r2SCAN+rVV10 gives dibasic lead sulfate (Pb3O2(SO4)) (space group P2_1/m) a Bader partial charge averaged over Pb sites of 1.38 e, a Bader partial charge averaged over S sites of 4.03 e and a Bader partial charge averaged over O sites of -1.36 e.